Computed values

According to DFT (r2SCAN), the (111) face of C15b Ni₄MgY has a surface energy of 1.84 J/m2.
At the DFT (PBEsol) level, a dilute B solute in V5Ga2C3 (R-3m) shows a heat of solution of B on C's site of 0.12 eV, a heat of solution of B on C's site at saturation of 0.97 eV and a change of volume by one atom of B on C's site of 1.8 Å³.
At the r2SCAN+rVV10 level, the (011) face of orthorhombic Mo₃N₂ (Immm) shows a work function of 4.87 eV.
According to DFT (r2SCAN), orthorhombic Ta₄SiTe₄ (Pbam) has a formation energy of -0.60 eV/atom.
According to Boltzmann equation in r2SCAN+rVV10, with Sn's mass set to 72.6, monoclinic SnGe₂As₃ (C2/m) (temperature: 300, mass of: Sn, mass: 72.6) has a share of the lattice thermal conductivity that is tunnelling between modes at 300 K by the Boltzmann equation in r2SCAN, with one element's mass changed of 0.49 %, a share of the heat-carrying phonons' scattering that is by four-phonon collisions at 300 K by the Boltzmann equation in r2SCAN, with one element's mass changed of 6.9 %, a free path beyond which half of the heat is carried at 300 K by the Boltzmann equation in r2SCAN, with one element's mass changed of 81.7 nm, a lattice thermal conductivity along a at 300 K by the Boltzmann equation in r2SCAN, with one element's mass changed of 4.50 W/(m K), a lattice thermal conductivity along b at 300 K by the Boltzmann equation in r2SCAN, with one element's mass changed of 22.51 W/(m K) and a lattice thermal conductivity along c at 300 K by the Boltzmann equation in r2SCAN, with one element's mass changed of 6.11 W/(m K).
According to DFT (r2SCAN), the (110) face of orthorhombic GaMg₆Ge₂ (Immm) has a surface energy of 0.70 J/m2.
According to DFT (r2SCAN), the (01-18) face of rhombohedral Zr₄CN₃ (R-3m) has an adsorption energy of whole H2 in r2SCAN of -0.12 eV.
According to DFT (PBEsol), Ni2BiTe (P-6m2) has a net magnetic moment of 0.00 μB/atom.
At the DFT (r2SCAN) level, the (10-12) face of trigonal TiZr₂C₃ (P-3m1) shows an adsorption energy of O by r2SCAN of -0.48 eV.
According to DFT (r2SCAN), orthorhombic Ga₄Au₄Sr₃ (Immm) has a bulk modulus of 62 GPa.
At the r2SCAN+rVV10 level, Sc2Ni2Sn (P4/mbm) shows a net magnetic moment of 0.00 μB/atom.
According to vdW-DF-cx, YFeSi (P4/nmm) has a formation energy of -0.69 eV/atom.
According to r2SCAN+rVV10, MgF2 (Pa-3) has a net magnetic moment of 0.00 μB/atom.
At the r2SCAN+rVV10 level, rhombohedral LuLaO₂ (R-3m) shows an elongation of the equilibrium shape of 1.02, a flatness of the equilibrium shape of 1, a share of the equilibrium shape on its main form of face of 50 %, a mean surface energy of the equilibrium shape of 1.34 J/m², a formation energy of a 5 nm particle of -3.038 eV per atom and a sphericity of the equilibrium shape of 0.92.
At the hybrid DFT (HSE06) level, rhombohedral MoMn₇Li₁₆Te₈O₄₈ (R3) shows a largest atomic moment of 3.08 μB, a magnetisation of 0.35 T and a lead of parallel spins over the best other order of 4 meV per magnetic atom.
According to DFT (r2SCAN), tetragonal MgCa₃Te₄ (P4/mmm) has an electronic permittivity by r2SCAN of 6.38.